Within harmonic transition-state theory on optB88-vdW//rev-vdW-DF2, the reaction CO2* → CO* + O* on Ru(10-15) (remark: the same calculation in rev-vdW-DF2 missed its lab check on barriers) is found to have a log10(k1/s⁻¹), forward step, T = 200 °C of 7.6, a log10(k1/s⁻¹), forward step, T = 300 °C of 8.6, a log10(k1/s⁻¹), forward step, T = 400 °C of 9.3, a base-10 logarithm of the per-site reverse rate constant in s⁻¹ at 300 °C and unit coverages of -0.3 and a log₁₀ of the surface reaction probability per collision from the gas phase at 300 °C of 0.0.
An O atom (bonded to 3 Ga; 3.02 Å from the defect) at an O vacancy holding one H (charge +1; as H on metal; the missing O was bonded to 2 In and 1 Ga; nearest metals Ga at 1.5 Å, In at 2.2 Å, In at 2.7 Å, Ga at 3.5 Å and Ga at 3.6 Å) in a-InGaZnO4 model prepared by cooling at 270 K/ps was studied in HSE06 on r2SCAN geometries (remark: such values missed their lab check; a learned potential made the glass), where its ¹⁷O NMR quadrupolar coupling parameter C_Q equals 7.17 MHz.
Within RPBE, NiAl (CsCl prototype), Σ5 (310)[001] symmetric tilt GB, Cl on Al site (area per solute atom of 0.78 nm²) (remark: not checked against measurements; a lower, rearranged form isn't counted) is found to have a Rice-Wang ΔW_sep per solute, most favorable free-surface site on either side of the fracture (< 0 embrittling) of -3.15 eV.
the gas-phase reaction Co(acac)(CO)2 → Co(acac)(CO) + CO (acac: acetylacetonato) was studied in CCSD(T)//PBE0-D3(BJ) (remark: a ground state's spin is unsure; the program warned about an electronic state), where its BDE_298 equals 90.3 kJ/mol.
Within transition-state theory on r2SCAN+rVV10, the reaction O-H* + Ru(tmm)(CO)3 → O-Ru(CO)3(tmm·H)* (Ru(tmm)(CO)3 = tricarbonyl(trimethylenemethane)ruthenium) at a full inhibitor layer of (dimethylamino)trimethylsilane (bound by SiMe3(NMe2) + H* → SiC3H9* + C2H7N; 2.5 per nm²) on amorphous HfO2 surface with an OH density of 6.7 nm⁻² (10 Pa gas pressure, 1.19 nm² cell) (remark: not checked against measurements; from a constrained structure, not a true saddle; one patch of a glass that a learned potential made; the product can fall back, so it assumes a further step that takes 1 s; with estimated vibrations) is found to have a log10 of the net rate per site in s⁻¹ at 150 °C, ignoring competing reactions of -21.2, a log10 of the net rate per site in s⁻¹ at 250 °C, ignoring competing reactions of -19.9 and a log10 of the net rate per site in s⁻¹ at 350 °C, ignoring competing reactions of -19.0.
wurtzite-structure Al0.75Sc0.25N with 16.7% of its cation sites occupied by Gd (stress-free, one Al28Sc12Gd8N48 SQS, homogeneous ferroelectric reversal along the path through the layered-hexagonal nonpolar reference) was studied in DFT-PBEsol, where its Ps along c (ΔP/2) equals 100.7 μC/cm2.
[RuO(HO2)(O2)(OH)(H2O)2](aq) (octahedral, triplet, ligand bound by 2 O, protonated at O; ligand, in any protonation state: peroxide) was studied in ωB97M-V/SMD//B3LYP-D4 with 12 explicit outer waters (remark: a ligand is largely a radical, so the oxidation state is only formal), where its total IAO charge on the outer water molecules equals 0.16 e.
Within r2SCAN with HSE06 band edges, P on Zr's site in ZrO2 (Pca21) (remark: this method missed its lab check on levels) is found to have a ZPL position for hole capture by a center of charge -1 of 2.97 eV, a relaxation energy E_rel (hole capture, initial charge -1) of 1.24 eV, an average phonon energy ⟨ħω⟩ for hole trapping at a defect of charge -1 of 72 meV, a lower bound on the Huang–Rhys factor S for hole capture in charge state -1 of 17.2, a classical hole capture barrier from the configuration coordinate diagram (initial charge -1) of 0.61 eV and a full width at half maximum of the emission band at 300 K for hole capture at charge -1 of 0.75 eV.